Simulation summary

[r²SCAN+rVV10, from the optical spectrum] PdSb2Y2 in P-4m2, #115: ħω_p (Drude) = 2.07 eV